DFT results

At the HISS level, cubic intermetallic YPd₂Ga (space group Fm3̄m) shows a lowest optical phonon frequency at Γ (imaginary shown as negative) of 68.81 cm^-1.
At the SOGGA level, tetragonal ordered BeS₀.₅Se₀.₅ (space group P4̄m2) shows a lowest optical phonon frequency at Γ (imaginary shown as negative) of 176.7 cm^-1.
According to PET-OMat-S+D3(BJ) (machine-learned potential), tetragonal ordered LiIn₀.₅Ga₀.₅O₂ (space group I4̄) has a lowest optical phonon frequency at Γ (imaginary shown as negative) of 152.6 cm^-1.
At the SevenNet-0 (machine-learned potential) level, tetragonal intermetallic Zr₄RuCu (space group P4/mmm) shows a lowest optical phonon frequency at Γ (imaginary shown as negative) of 33.49 cm^-1.
At the rVV10 level, hexagonal FI₂Y (space group P6₃/mmc) (-3% (112̄0) biaxial strain) shows a lowest optical phonon frequency at Γ (imaginary shown as negative) of 22.24 cm^-1.
According to PBEsol, tetragonal GeMgN₂ (space group I4̄2d) (6 GPa) has a lowest optical phonon frequency at Γ (imaginary shown as negative) of 252.3 cm^-1, a direction-averaged lattice contribution to the thermal conductivity at room temperature of 65.85 W/m·K, an in-plane (⊥ c) lattice thermal conductivity at room temperature of 64.41 W/m·K, a lattice thermal conductivity in the c direction at room temperature of 68.74 W/m·K and a Tr(κL)/3 at room temperature with zero isotopic mass variance of 73.54 W/m·K.
At the MACE-MPA-0 (machine-learned potential) level, tetragonal intermetallic ZrNi₆Al (space group P4/mmm) (8 GPa) shows a lowest optical phonon frequency at Γ (imaginary shown as negative) of 133.1 cm^-1.
According to PBEsol, Sr2Au (space group Fm-3m) has a lowest optical phonon frequency at Γ (imaginary shown as negative) of 85.72 cm^-1, a λe-ph of 0.725 and a mean free path of electrons at room temperature of 4.362 nm.
According to r2SCAN, trigonal SSn₆Te₅ (space group P3̄m1) has a lowest optical phonon frequency at Γ (imaginary shown as negative) of -70.47 cm^-1.
According to vdW-DF-cx, tetragonal intermetallic ZnTl₂ (space group I4/mcm) (lattice parameters set to ZnIn₂ values) has a lowest optical phonon frequency at Γ (imaginary shown as negative) of 41.36 cm^-1.
According to PBEsol, tetragonal strontium niobium oxide (Sr₂NbO₄) (space group I4/mmm) (ε_[110] = +1%, uniaxial) has a lowest optical phonon frequency at Γ (imaginary shown as negative) of 80.76 cm^-1.
At the r2SCAN+rVV10 level, monoclinic MoSSe (space group P2₁/m) (lattice parameters set to SnSSe values) shows a lowest optical phonon frequency at Γ (imaginary shown as negative) of 88.46 cm^-1.